Q: What does HSE06 on r2SCAN geometries give for an In atom (bonded to 5 O; 2.57 Å from the defect) at an O vacancy holding two H (charge +2; as one H on metal and a hydroxyl; the missing O was bonded to 3 In and 1 Zn; nearest metals In at 2.1 Å, In at 2.1 Å, In at 2.6 Å, Zn at 2.7 Å and Ga at 3.2 Å) in a-InGaZnO4 (cooling rate 3 K/ps) (remark: such values missed their lab check, which had only other elements; a learned potential made the glass)?
A: The ¹¹⁵In C_Q is 205 MHz.

Task: estimate the DFT (r2SCAN) result for an In atom (bonded to 5 O; 3.63 Å from the defect) at an O vacancy holding one H (charge -1; as H on metal; the missing O was bonded to 3 In and 1 Ga; nearest metals In at 1.6 Å, In at 1.7 Å, In at 2.5 Å, In at 3.3 Å and In at 3.4 Å) in amorphous In-Ga-Zn oxide (In:Ga:Zn = 4:1:1) (remark: such values missed their lab check, which had only other elements; a learned potential made the glass; it may ionize in a larger cell; metals trap two of the electrons, and in HSE06 such forms are almost never as stable as charge +1).
Answer: ¹¹⁵In C_Q -178 MHz and η (EFG) 0.51

Q: What does DFT (r2SCAN) give for an In atom (neighbours O at 2.05, 2.14, 2.19, 2.20 and 2.54 Å; H at 1.86 Å; nearest metal In at 3.13 Å; 1.86 Å from the defect) at interstitial H (charge -1; as H on metal; nearest metals In at 1.9 Å, In at 1.9 Å, In at 2.7 Å, In at 2.7 Å and In at 3.4 Å) in amorphous-phase In2O3 (remark: such values missed their lab check, which had only other elements; a learned potential made the glass; usually not the lowest form at this charge; includes a lasting rearrangement of the glass; the sign means little, as η is near 1)?
A: The ¹¹⁵In C_Q is 221 MHz and the η (EFG) is 0.93.